DFT results

## unpassivated, adsorbate-free p(2x2) Ge(100) with asymmetric surface dimers, reaction PH2(tBu) → PH2* + tBu* (PH2(tBu) = (tert-butyl)phosphine), 1.28 nm² cell
rev-vdW-DF2//r2SCAN+rVV10 results
remark: r2SCAN+rVV10 missed its lab check on barriers; a higher saddle may lie on the way; a lower path may exist; a structure isn't fully relaxed; an approximate top, which may be no true saddle
activation barrier from the adsorbed state: 1.93 eV
ETS relative to the separated reactants: 0.66 eV

## clean molybdenum (110) surface, MoO2Br2 adsorbed on a full inhibitor layer of butanethiol (bound by BuSH → C4H9S* + ½ H2; 5.9 per nm²), 1.54 nm² cell
optB88-vdW//r2SCAN+rVV10 results
remark: not checked against measurements; it binds more strongly between the inhibitors; the adsorbed precursor is ionized, so this holds only at about one per cell
molecular adsorption energy, E(surface + molecule) − E(surface) − E(molecule): -0.82 eV

## amorphous HfO2 with 6.7 OH per 100 Å² of surface, reaction O-H* + Hf(NMe2)4 → O-Hf(NMe2)3* + HNMe2 (Hf(NMe2)4 = tetrakis(dimethylamido)hafnium) at a full inhibitor layer of butyl(dimethylamino)dimethylsilane (bound by SiMe2(nBu)(NMe2) + H* → SiC6H15* + C2H7N; 2.5 per nm²), less one molecule per cell,, 1.19 nm² cell, gas at 10 Pa
transition-state theory on optB88-vdW//r2SCAN+rVV10 results
remark: not checked against measurements; one patch of a glass that a learned potential made; with estimated vibrations
Arrhenius activation energy for reaction from the adsorbed state (250 °C): 0.05 eV
lg(k/s⁻¹) for the reaction starting from the adsorbed state, 250 °C: 12.6
log10(k_rev/s⁻¹) at 250 °C: 7.5
base-10 logarithm of the reactive sticking coefficient, 250 °C: -3.7

## amorphous WO3 with 4.1 OH per nm² (a model of tungsten's native oxide), carrying the product of O-H* + MoCl5 → O-MoCl4* + HCl, reaction MoCl4* + H2 → MoHCl3* + HCl, 1.46 nm² cell, gas at 10 Pa
transition-state theory on rev-vdW-DF2//r2SCAN+rVV10 results
remark: not checked against measurements; one patch of a glass that a learned potential made; the precursor's own reaction is doubtful
log10(r_net / s⁻¹) per site at 150 °C, competing reactions neglected: -9.1
log10(r_net / s⁻¹) per site at 250 °C, competing reactions neglected: -6.8
log10(r_net / s⁻¹) per site at 350 °C, competing reactions neglected: -5.2
log10(r_net / s⁻¹) per site at 450 °C, competing reactions neglected: -4.1

## clean copper (111) surface, (cyclopentadienyl)tris(dimethylamido)hafnium adsorbed on a full inhibitor layer of butanoic acid (bound by nPrCOOH → C4H7O2* + ½ H2; 6.1 per nm²), less one molecule per cell,, 1.48 nm² cell, gas at 10 Pa
transition-state theory on rev-vdW-DF2//r2SCAN+rVV10 results
remark: not checked against measurements; with estimated vibrations
log10 of the equilibrium fractional coverage of the molecular (non-dissociated) precursor state at 250 °C, ignoring its reactions: -11.1

## (NH2 + H)/Si(100)-(2×1) (1 NH2 and 1 H per dimer, all NH2 on the same side of the row), reaction Si-H* + Hf(MeCp)2Me(OMe) → Si-Hf(MeCp)2(OMe)* + CH4 (Hf(MeCp)2Me(OMe) = methoxo(methyl)bis(methylcyclopentadienyl)hafnium), 1.18 nm² cell
HSE06-D3(BJ)//r2SCAN+rVV10 results
remark: not checked against measurements
ΔE_rxn (separated reactants → separated products): -0.95 eV
ΔEr for non-interacting reactants going to non-interacting products, with the surface annealed: -1.15 eV

## amorphous MoO3, OH coverage 4.1 nm⁻² (native MoOx model), reaction O-H* + Mo(C6H6)2 → O-Mo(C6H6)(C6H6·H)*, 1.46 nm² cell, gas at 10 Pa
transition-state theory on HSE06-D3(BJ)//r2SCAN+rVV10 results
remark: r2SCAN+rVV10 missed its lab check on sticking probabilities; a higher saddle may lie on the way; a lower path may exist; a structure isn't fully relaxed; an unconfirmed saddle; an upper limit; one patch of a glass that a learned potential made; with estimated vibrations
lg(k/s⁻¹) for the reaction starting from the adsorbed state, 250 °C: 2.1

## Ru(0001) with 1 ML of H in fcc hollow sites, methoxo(methyl)bis(methylcyclopentadienyl)hafnium adsorbed, 1.01 nm² cell
r2SCAN+rVV10 results
remark: not checked against measurements; crowded by its periodic images
molecular adsorption energy, E(surface + molecule) − E(surface) − E(molecule): -0.91 eV

## SiOCH, modeled as methylated amorphous SiO2 with 2.8 Si-CH3 and 1.4 OH per nm², reaction O-H* + AlHMe2 → O-AlMe2* + H2 (AlHMe2 = hydridodimethylaluminium) at a full inhibitor layer of (dimethylamino)trimethylsilane (bound by SiMe3(NMe2) + H* → SiC3H9* + C2H7N; 0.7 per nm²), 1.45 nm² cell, gas at 10 Pa
transition-state theory on ωB97M-V//r2SCAN+rVV10 results
remark: not checked against measurements; one patch of a glass that a learned potential made; the slab may have a lower form; with estimated vibrations
log10(r_net / s⁻¹) per site at 150 °C, competing reactions neglected: -7.1
log10(r_net / s⁻¹) per site at 250 °C, competing reactions neglected: -6.0
log10(r_net / s⁻¹) per site at 350 °C, competing reactions neglected: -5.3

## β-Si3N4(0001) surface terminated with 6.0 Si-H and 6.0 NH groups per nm², reaction Si-H* + Hf(NMe2)4 → Si-NMe2* + HfH(NMe2)3 (Hf(NMe2)4 = tetrakis(dimethylamido)hafnium), 1.50 nm² cell
rev-vdW-DF2//r2SCAN+rVV10 results
remark: r2SCAN+rVV10 missed its lab check on barriers
activation barrier from the adsorbed state: 1.28 eV
ETS relative to the separated reactants: 0.62 eV

## bare Rh(111), reaction MoO2Cl2 → MoOCl2* + O* at a full inhibitor layer of butanethiol (bound by BuSH → C4H9S* + ½ H2; 7.0 per nm²), less one molecule per cell,, 0.99 nm² cell, gas at 10 Pa
transition-state theory on r2SCAN+rVV10 results
remark: not checked against measurements; an unconfirmed saddle; r2SCAN+rVV10's magnetism here may be an artefact; the product can fall back, so it assumes a further step that takes 1 s; the reference layer relaxed to a lower form; with estimated vibrations
log10(r_net / s⁻¹) per site at 250 °C, competing reactions neglected: -19.3
log10(r_net / s⁻¹) per site at 400 °C, competing reactions neglected: -17.9
log10(r_net / s⁻¹) per site at 550 °C, competing reactions neglected: -17.0

## hydroxylated hexagonal La2O3(0001), with 10.0 OH per nm², reaction O-H* + MoCl5 → O-MoCl4* + HCl at a full inhibitor layer of butanethiol (bound by BuSH + OH* → C4H9S* + H2O; 5.8 per nm²), 1.20 nm² cell
r2SCAN+rVV10 results
remark: not checked against measurements; from a constrained structure, not a true saddle; the slab has a lower form; the surface has many forms, and lower ones may exist
ETS relative to the separated reactants: 3.94 eV
activation barrier from the adsorbed state: 4.48 eV
ΔE‡ shift of the TS level by the inhibitor (inhibited − uninhibited, best site on each): 7.62 eV

## clean tungsten (110) surface, reaction Mo(PhEt)2 → C16H19Mo* + H* (by C-H scission; Mo(PhEt)2 = bis(ethylbenzene)molybdenum) at a full inhibitor layer of aniline (bound by aniline → C6H6N* + ½ H2; 2.7 per nm²), 1.48 nm² cell, gas at 10 Pa
transition-state theory on optB88-vdW//r2SCAN+rVV10 results
remark: not checked against measurements; with estimated vibrations
Arrhenius activation energy for reaction from the adsorbed state (250 °C): 1.04 eV
lg(k/s⁻¹) for the reaction starting from the adsorbed state, 250 °C: 1.6
log10(k_rev/s⁻¹) at 250 °C: 4.0

## hydroxylated monoclinic ZrO2(-111), with 4.5 bridging OH per nm², reaction Zr(NMe2)4 → Zr(NMe2)4* (between the inhibitors; Zr(NMe2)4 = tetrakis(dimethylamido)zirconium) at a full inhibitor layer of butanethiol (bound by BuSH + OH* → C4H9S* + H2O; 3.0 per nm²), less one molecule per cell,, 1.33 nm² cell
HSE06-D3(BJ)//r2SCAN+rVV10 results
remark: not checked against measurements
adsorbed-product state energy with respect to the isolated reactants: -2.02 eV

## TiN(111) surface with 1 ML of F at the lattice positions of the next N layer, reaction F* + MoOCl4 → Cl* + MoOFCl3, 0.93 nm² cell, gas at 10 Pa
transition-state theory on r2SCAN+rVV10 results
remark: this method missed its lab check on sticking probabilities; a lower path may exist; a structure isn't fully relaxed; includes a rearrangement of the surface; its electronic state is in doubt; other bonds change too; the path was followed in a higher electronic state; the saddle may be that of another motion; with estimated vibrations
log₁₀ of the Arrhenius prefactor for the surface reaction starting from the adsorbed state, in s⁻¹, at 250 °C: 12.6
lg(k/s⁻¹) for the reaction starting from the adsorbed state, 250 °C: 9.0

## amorphous Al2O3 with 7.2 OH per 100 Å² of surface, reaction SiMe2Cl2 → SiMe2Cl* + Cl* (with one of the surface's OH pulled off it and onto the Si in the product's settled form, so that the unit has no bond to the surface; SiMe2Cl2 = dichlorodimethylsilane), 1.11 nm² cell
rev-vdW-DF2//r2SCAN+rVV10 results
remark: r2SCAN+rVV10 missed its lab check on barriers; a lower path may exist; one patch of a glass that a learned potential made; the slab has a lower form
activation barrier from the adsorbed state: 1.17 eV
ETS relative to the separated reactants: 0.36 eV

## wz-CoO(0001) with 5.7 bridging OH nm⁻², as a model of the native oxide on cobalt, reaction O-[C6H11]* + Hf(NMe2)4 → O-Hf(NMe2)3* + [C6H11]NMe2* (Hf(NMe2)4 = tetrakis(dimethylamido)hafnium) at a full inhibitor layer of 3-hexyne (bound by hexyne + H* → C6H11*; 2.8 per nm²), less one molecule per cell,, 1.40 nm² cell
r2SCAN+rVV10 results
remark: not checked against measurements; an unconfirmed saddle
ETS relative to the separated reactants: 0.38 eV
activation barrier from the adsorbed state: 1.32 eV

## Ru(0001) surface covered by disordered RuO2 with 3.8 OH/nm² (Ru native-oxide model), tetrakis(dimethylamido)hafnium adsorbed on a full inhibitor layer of 3-hexyne (bound by hexyne → C6H10*; 0.6 per nm²), 1.57 nm² cell, gas at 10 Pa
transition-state theory on rev-vdW-DF2//r2SCAN+rVV10 results
remark: not checked against measurements; its electronic state is in doubt; one patch of a glass that a learned potential made; with estimated vibrations
log10 of the equilibrium fractional coverage of the molecular (non-dissociated) precursor state at 250 °C, ignoring its reactions: 0.0

## Cu2O(100) with bridging OH at an areal density of 5.6/nm², standing in for copper's native oxide, reaction Ru(EtCp)2 → C14H17Ru* + H* (by C-H scission, and then H2O leaves to the gas; Ru(EtCp)2 = bis(ethylcyclopentadienyl)ruthenium) at a full inhibitor layer of 3-hexyne (bound by hexyne + H* → C6H11*; 2.8 per nm²), less one molecule per cell,, 1.43 nm² cell, gas at 10 Pa
transition-state theory on optB88-vdW//r2SCAN+rVV10 results
remark: not checked against measurements; with estimated vibrations
Arrhenius activation energy for reaction from the adsorbed state (250 °C): 1.46 eV
lg(k/s⁻¹) for the reaction starting from the adsorbed state, 250 °C: -0.6
log10(k_rev/s⁻¹) at 250 °C: 12.6
base-10 logarithm of the reactive sticking coefficient, 250 °C: -7.3

## bare Co(0001), reaction [C2H5O]* + MoCl5 → Cl* + [C2H5O]MoCl4* at a full inhibitor layer of ethanol (bound by EtOH → C2H5O* + ½ H2; 5.4 per nm²), 1.47 nm² cell
r2SCAN+rVV10 results
remark: not checked against measurements
adsorbed-product state energy with respect to the isolated reactants: -2.61 eV

## 4H-SiC(0001), with one OH on each top Si atom, reaction O-H* + Hf(OtBu)4 → O-Hf(OtBu)3* + tBuOH (Hf(OtBu)4 = tetrakis(tert-butoxo)hafnium), 1.80 nm² cell
optB88-vdW//r2SCAN+rVV10 results
remark: not checked against measurements; on the hexagonally stacked one of this polytype's two terraces; the gaseous product is hardly bound there
adsorbed-product state energy with respect to the isolated reactants: -1.57 eV

## bare C54-TiSi2(001), reaction MoCl5 → MoCl4* + Cl* at a full inhibitor layer of ethanol (bound by EtOH → C2H5O* + H*; 5.1 per nm²), 1.57 nm² cell, gas at 10 Pa
transition-state theory on rev-vdW-DF2//r2SCAN+rVV10 results
remark: not checked against measurements; from a constrained structure, not a true saddle; the adsorbed precursor is ionized, so this holds only at about one per cell; the inhibitors move aside, over an unknown barrier; the slab has a lower form; the top may be a constrained point on the way into the layer; with estimated vibrations
Arrhenius activation energy for reaction from the adsorbed state (400 °C): 0.61 eV
lg(k/s⁻¹) for the reaction starting from the adsorbed state, 400 °C: 7.6
base-10 logarithm of the per-site forward rate in s⁻¹ at 400 °C, assuming no reverse reaction: 3.1

## clean iridium (111) surface, reaction HfCl4 → HfCl3* + Cl* at a full inhibitor layer of butanethiol (bound by BuSH → C4H9S* + ½ H2; 5.7 per nm²), less one molecule per cell,, 1.59 nm² cell, gas at 10 Pa
transition-state theory on rev-vdW-DF2//r2SCAN+rVV10 results
remark: not checked against measurements; with estimated vibrations
Arrhenius activation energy for reaction from the adsorbed state (250 °C): 1.29 eV
lg(k/s⁻¹) for the reaction starting from the adsorbed state, 250 °C: 0.7
log10(k_rev/s⁻¹) at 250 °C: 4.2
base-10 logarithm of the per-site forward rate in s⁻¹ at 250 °C, assuming no reverse reaction: -6.9